{"compound": "ZnCaSi₃O₈", "space_group": "P1̄", "system": "Fᵢ defect", "method": "r2SCAN, against HSE06's band edges", "defect's donor level, below the conduction-band bottom [eV]": 4.84, "defect's acceptor level, above the valence-band top [eV]": 1.25, "defect's deepest level, from the nearer band edge [eV]": 1.25}
{"compound": "Al₃GaN₄", "space_group": "Pm", "system": "Co(Al) defect", "method": "r2SCAN, against HSE06's band edges", "defect's donor level, below the conduction-band bottom [eV]": 3.80, "defect's acceptor level, above the valence-band top [eV]": 2.38, "defect's deepest level, from the nearer band edge [eV]": 2.38, "peak of the defect's emission [eV]": 2.01, "defect's classical barrier to capture [eV]": 1.89}
{"compound": "N-diniobium pentoxide", "space_group": "C2/m", "system": "Naᵢ defect", "method": "a hydrogen-like model (on r2SCAN's band mass)", "remark": "a hydrogen-like estimate", "defect's donor level, below the conduction-band bottom [eV]": 0.00, "defect's deepest level, from the nearer band edge [eV]": 0.00}
{"compound": "Zn₃CdSe₄", "space_group": "P4̄3m", "system": "Mgᵢ defect", "method": "a hydrogen-like model (on r2SCAN's band mass)", "remark": "a hydrogen-like estimate", "defect's donor level, below the conduction-band bottom [eV]": 0.02, "defect's deepest level, from the nearer band edge [eV]": 0.07}